beta-Si3N4, substitutional Ir on the Si site (Ir_Si), charge -2, spin 1/2, about C1 symmetry, nucleus: Si with 4 N at 1.64 to 1.76 Å, 3.12 Å from the atom with the most spin
functional: r²SCAN on HSE06 geometries
remark: the ground state is unsure; the isotropic part lacks core polarization
isotropic ²⁹Si hyperfine parameter A_iso: 7.80 MHz
silicon-29 dipolar hyperfine coupling constant (A∥ − A_iso)/2: -1.26 MHz

3C-SiC (space group No. 216), B–B complex (B_C–B_C), 3C polytype, charge -1, spin 1/2, about C2v symmetry, nucleus: Si with 3 C at 1.89 to 1.91 Å and 1 B at 1.96 Å, 1.96 Å from the atom with the most spin, mean of 2 alike
functional: PBEsol on HSE06 geometries
remark: the isotropic part lacks core polarization
isotropic ²⁹Si hyperfine parameter A_iso: -51.9 MHz
silicon-29 dipolar hyperfine coupling constant (A∥ − A_iso)/2: -10.6 MHz

hafnon (HfSiO4), La–P complex (La_Hf–P_Si), charge +1, spin 1/2, about C2v symmetry, nucleus: Si with 4 O at 1.61 to 1.62 Å, 1.62 Å from the atom with the most spin
functional: PBEsol on HSE06 geometries
remark: not a gapped ground state in this method; the isotropic part lacks core polarization
isotropic ²⁹Si hyperfine parameter A_iso: 7.93 MHz
silicon-29 dipolar hyperfine coupling constant (A∥ − A_iso)/2: -0.07 MHz

diamond cubic Si (space group Fd-3m), Bi on Si's site next to a vacancy of Si, charge +1, spin 1, about Cs symmetry, nucleus: Si with 3 Si at 2.34 to 2.36 Å and 1 Bi at 2.74 Å, 4.5 Å from the atom with the most spin, mean of 2 alike
functional: DD-PBE0 on HSE06 geometries
remark: the ground state is unsure; the isotropic part lacks core polarization
isotropic ²⁹Si hyperfine parameter A_iso: -24.3 MHz
silicon-29 dipolar hyperfine coupling constant (A∥ − A_iso)/2: -6.52 MHz

α-quartz SiO2, C–Na complex (C_Si–Na_i), charge 0, spin 1/2, about C1 symmetry, nucleus: Si with 4 O at 1.60 to 1.65 Å, 2.69 Å from the atom with the most spin
functional: HSE06
remark: the isotropic part lacks core polarization
isotropic ²⁹Si hyperfine parameter A_iso: -16.4 MHz
silicon-29 dipolar hyperfine coupling constant (A∥ − A_iso)/2: -1.85 MHz